First-principles data

When NbTa6W2 [Immm] is calculated with SCAN+rVV10 (remark: doubtful: it includes the strain energy of another functional's geometry), the enthalpy of mixing ΔH_mix from the I4/mmm end members NbW8 and NbTa8 is -44.43 meV/atom.